Calculations on barium lanthanum gold sulfide (BaLaAuS₃) (Pnma, No. 62) with HSE06 yield a theoretical least direct gap of 2.53 eV, a theoretical band gap with spin-orbit coupling of 2.51 eV and a theoretical least direct gap with spin-orbit coupling of 2.51 eV. With HSE06, we obtain for cesium thallium bromide (Cs₃TlBr₄) (P2/c, No. 13) a theoretical least direct gap of 4.75 eV, a theoretical band gap with spin-orbit coupling of 4.44 eV and a theoretical least direct gap with spin-orbit coupling of 4.44 eV. With HSE06, we obtain for cadmium platinum chloride (CdPtCl₆) (P3̄1c, No. 163) a theoretical least direct gap of 3.38 eV, a theoretical band gap with spin-orbit coupling of 3.39 eV and a theoretical least direct gap with spin-orbit coupling of 3.39 eV. Calculations on rock-salt MnO (Fm-3m) with HSE06 yield a theoretical least direct gap of 3.56 eV. With HSE06, we obtain for CsMgPS4 (P21/m) a theoretical least direct gap of 3.46 eV and a theoretical band gap with spin-orbit coupling of 3.46 eV. Calculations on CuP₄Se₄I (Cmce, No. 64) with HSE06 yield a theoretical least direct gap of 2.51 eV, a theoretical band gap with spin-orbit coupling of 2.38 eV and a theoretical least direct gap with spin-orbit coupling of 2.42 eV. With HSE06, we obtain for FrNiBr3 (P63/mmc) a theoretical least direct gap of 3.70 eV and a theoretical band gap with spin-orbit coupling of 3.56 eV. With HSE06, we obtain for ZrRhCuSn (F-43m) a theoretical least direct gap of 1.47 eV, a theoretical band gap with spin-orbit coupling of 0.17 eV and a theoretical least direct gap with spin-orbit coupling of 1.43 eV. With HSE06, we obtain for NaRhF6 (C2/m) a theoretical least direct gap of 1.95 eV. Calculations on KN₂SO₂F₅ (P2₁/m, No. 11) with r2SCAN+rVV10 yield a theoretical least direct gap of 4.23 eV. With r2SCAN+rVV10, we obtain for K3Ag3Sb2 (R-3m) a theoretical least direct gap of 1.35 eV and a theoretical band gap with spin-orbit coupling of 1.23 eV. Calculations on TlH₃F₄ (R3̄c, No. 167) with r2SCAN yield a theoretical least direct gap of 6.02 eV and a theoretical band gap with spin-orbit coupling of 5.23 eV.